Compound & Theory & Remark & Result \\
\hline
single Ru adatom on W(110) with Ir in a quarter of its top layer & PBEsol & not checked against measurements; the added element's arrangement is assumed & adatom migration barrier for hopping in the most favourable direction 1.017 eV \\
a single Ru adatom on Cu(111) & r2SCAN+rVV10 & this method missed its lab check on barriers & adatom migration barrier for hopping in the most favourable direction 0.021 eV \\
single Ir adatom on 3% biaxially tensile-strained Mo(110) & RPBE & not checked against measurements & adatom migration barrier for hopping in the most favourable direction 0.690 eV \\
Ru self-adatom on Ru(0001) with 25 at.% Sn in the outermost layer & PBEsol & not checked against measurements; functionals disagree on its spin; the added element's arrangement is assumed & adatom migration barrier for hopping in the most favourable direction 0.967 eV \\
Ir self-adatom on Ir(111) with 25 at.% Ag in the outermost layer & PBEsol & not checked against measurements; the added element's arrangement is assumed & adatom migration barrier for hopping in the most favourable direction 1.748 eV; activation energy for adatom exchange with a surface atom 1.305 eV \\
adsorbed Cu monomer on fully F-capped Si(111) (one F per topmost Si) & r2SCAN+rVV10 & this method missed its lab check on barriers; the adatom is metastable, as it's lower once it enters or rearranges the surface; may depend on the cell and k-mesh; an idealized termination & adatom migration barrier for hopping in the most favourable direction 0.024 eV \\
lone Sn ad-atom on Ag(111) & r2SCAN+rVV10 & this method missed its lab check on barriers & adatom migration barrier for hopping in the most favourable direction 0.057 eV \\
a single Cu adatom on Rh(111) with a quarter monolayer of N & RPBE & not checked against measurements; the added element's arrangement is assumed & adatom migration barrier for hopping in the most favourable direction 0.142 eV \\
single Ru adatom on 3% biaxially tensile-strained Ta(110) & RPBE & not checked against measurements & adatom migration barrier for hopping in the most favourable direction 0.685 eV \\
lone Si ad-atom directly on TiN(100), with no layer in between & rev-vdW-DF2 & the same calculation in r2SCAN+rVV10 missed its lab check on barriers & adatom migration barrier for hopping in the most favourable direction 0.869 eV \\
a single Pt adatom on Pt(111) & PBEsol & the same calculation in r2SCAN+rVV10 missed its lab check on barriers & adatom migration barrier for hopping in the most favourable direction 0.335 eV \\
isolated Co adatom on Ni(111) under 1.5% biaxial compressive strain & r2SCAN+rVV10 & not checked against measurements & adatom migration barrier for hopping in the most favourable direction 0.063 eV \\
a single Cu adatom on two layers of pseudomorphic Cu on Co(0001) & r2SCAN+rVV10 & not checked against measurements; the added element's arrangement is assumed & adatom migration barrier for hopping in the most favourable direction 0.041 eV \\
lone Mg ad-atom directly on MgO(100), with no layer in between & HSE06//r2SCAN+rVV10 & the same calculation in r2SCAN+rVV10 missed its lab check on barriers & adatom migration barrier for hopping in the most favourable direction 0.207 eV \\
lone Mo ad-atom on Pd(100) & r2SCAN+rVV10 & this method missed its lab check on barriers; the adatom is metastable, as it's lower once it enters or rearranges the surface; functionals disagree on its spin; the slab's magnetism may be an artefact & adatom migration barrier for hopping in the most favourable direction 1.423 eV; activation energy for adatom exchange with a surface atom 0.172 eV \\
a single Bi adatom on bare θ-TaN(0001), ending in Ta & rev-vdW-DF2 & the same calculation in r2SCAN+rVV10 missed its lab check on barriers & adatom migration barrier for hopping in the most favourable direction 0.453 eV \\